Computed values

With r2SCAN, we obtain for a (221)-oriented Ba$_{2}$BiO$_{6}$As surface (Cmc2$_{1}$, No. 36) a surface energy γ of 0.53 J m⁻².
Calculations on AlGeTe (P3m1, No. 156) with r2SCAN+rVV10 yield a surface V_Te formation energy of 1.90 eV.
With r2SCAN, we obtain for PtMnGe (P$\bar{6}$2m, No. 189) an incompressibility of 140 GPa.
Calculations on ZnBiBa$_{2}$O$_{6}$ (Fm$\bar{3}$m, No. 225) with r2SCAN yield a maximum local magnetic moment of 0.15 μB, a magnetisation μ$_{0M}$ of 0.08 T, a modulus of the electron spin polarization P(E$_{F}$) of 78 % and a min(E$_{non}$-FM) − E$_{FM}$ of 15 meV per magnetic atom.
Calculations on a (010)-oriented BiLaO$_{3}$ surface (Pnma, No. 62) with r2SCAN (remark: perhaps lowered by a distortion) yield a surface energy γ of 0.35 J m⁻².
Calculations on a (110)-oriented YNaRb$_{2}$H$_{6}$ surface (Fm$\bar{3}$m, No. 225) with r2SCAN yield a surface energy γ of 0.30 J m⁻².
Calculations on a neutral vacancy on the platinum sublattice in Pt$_{11}$Ge$_{6}$ (Imm2, No. 44) with r2SCAN yield a change in net magnetic moment per vacancy of 0.00 μB.
With r2SCAN+rVV10, we obtain for a (01$\bar{1}$1)-oriented CaBe$_{2}$N$_{2}$H$_{6}$F$_{6}$ surface (P$\bar{3}$, No. 147) an ionization potential of 7.84 eV.